Simulation summary

[r2SCAN meta-GGA] NaSr3Be3(BO3)3F4 (R3m): largest component of the Pockels tensor = 0.98 pm/V, maximum n³r = 3.99 pm/V, maximum electro-optic figure of merit n³r/ε (ε along the field) = 0.44 pm/V
[r2SCAN meta-GGA] Ca4Bi6O13 (Amm2): largest component of the Pockels tensor = 5.83 pm/V, maximum n³r = 67.8 pm/V, maximum electro-optic figure of merit n³r/ε (ε along the field) = 1.65 pm/V